DFT results

rev-vdW-DF2 predicts that the band of the Si-O stretch of OH bonded to Si (2 modes per cell) at the reacting site after the step O-HfBr3* + NH3 → O-HfBr2(NH2)* + HBr (earlier: HfBr4 binds at O-H and loses Br as HBr) on SiO$_2$(101) (α-cristobalite, 4.9 single silanols/nm²) (1.6 nm² cell) (remark: not checked against measurements; the product may have lower forms) has an infrared band strength per cell for out-of-plane polarisation of 45 km/mol. optB88-vdW//rev-vdW-DF2 predicts that C$_6$H$_6$-precovered Mo(110) (1.7 C$_6$H$_6$ per nm²) with adsorbed NH$_2$NH (1.75 nm² cell) (remark: the same calculation in rev-vdW-DF2 missed its lab check on clean surfaces) has a formation energy relative to NH$_3$(g) and H$_2$(g) of -0.10 eV. r2SCAN meta-GGA gives an ordered alloy with C substituting for 1 of 8 Al atoms in aluminum nitride (space group No. 186) (wurtzite structure, neutral Al7CN8 cell of symmetry Cm, in tension along [0001], other stresses relaxed) (remark: the cell distorts with no load, and only one orientation of that was followed) a d(Al–N) of the most stretched bond at tensile strain ε = 0% of 1.952 Å, a d(Al–N) of the most stretched bond at tensile strain ε = 1% of 1.966 Å, a d(Al–N) of the most stretched bond at tensile strain ε = 2.5% of 1.992 Å, a d(Al–N) of the most stretched bond at tensile strain ε = 5% of 2.044 Å, a d(Al–N) of the most stretched bond at tensile strain ε = 7.5% of 2.114 Å and a d(Al–N) of the most stretched bond at tensile strain ε = 10% of 2.211 Å. RPBE gives the point defect Zn$_{Ta}$ in rock-salt tantalum monocarbide (remark: not checked against measurements) an isotropic elastic dipole (positive for lattice expansion) of -0.2 eV.